Within HISS, H interstitial (H_i) near the interface, m-HfO2(001) on a-SiO2 (site in a-SiO2 at 1.5 Å from interface no. 1, bound to 1 O in the +1 state and to 1 Hf plus 1 Si in the -1 state) (remark: one site in one model; a metastable level in HSE06; the H stays a proton, with its electrons on the stack's own atoms; the same calculation in HSE06 missed its lab check) is found to have a transition level above valence band of monoclinic HfO2 (+1/0) of 5.94 eV and a transition level above valence band of monoclinic HfO2 (0/-1) of 3.38 eV.